Compound  System  Method  Remark  Result
NH3-induced splitting of Al(OH)2(H2O)-OAl(OH)2(H2O) (Al2O3 model cluster) at its Al–O bond under aqueous conditions  3 additional explicit waters, etchant concentration 1 mol/L, via initial coordination of the entering group to the metal  ωB97M-V/C-PCM//B3LYP-D4  this method missed its lab check; includes the metal's uptake of water; the metal may hold too few waters; forms with a further bridge, which can be much lower, were left out  Gibbs energy change ΔG for forming the prereaction complex from the separated reactants at 25 °C -46.5 kJ mol⁻¹; G_rel of the 1st TS (forming Al–N bond, 25 °C, zero at separated reactants) -1.7 kJ mol⁻¹; intermediate free energy referenced to the free reactants (bond not yet broken, entering group other than water bonded to the metal, 25 °C) -27.2 kJ mol⁻¹; G(TS2) − G(separated reactants) for the Al–O bond-breaking step at 25 °C 6.5 kJ mol⁻¹; G(product complex) − G(separated reactants) at 25 °C 2.4 kJ mol⁻¹
fluorite-type cobalt disilicide  vacancy-assisted diffusion of substitutional gold on cobalt sites, path: the lowest for long-range travel  DFT-PBEsol  not checked against measurements  migration energy 2.38 eV; ΔVm (> 0 if the migration barrier rises under compression) 4.3 Å3; dE_m/dε for in-plane biaxial strain, (001) plane (ε > 0 in tension, min. over orientations) -84 meV/%; strain derivative of the migration barrier for biaxial strain in the (001) plane (tensile positive), maximum over orientations 33 meV/%; min. dE_m/dε over orientations (uniaxial stress ∥ [100], tensile ε > 0) -59 meV/%; max. dE_m/dε over orientations (uniaxial stress ∥ [100], tensile ε > 0) 14 meV/%